Computed values

When chalcopyrite MgSiN2 (I-42d) is calculated with PBE, the calculated band gap is 3.47 eV. In the lab, MgSiN2 (Pna21) shows a band gap of 5.6 eV (X-ray emission and absorption). When BaCaNb2O6 (P4/mmm) (+1.5% uniaxial strain along [100]) is calculated with AM05, the density of states within about 0.2 eV of the Fermi level is 0.241 states/eV per atom.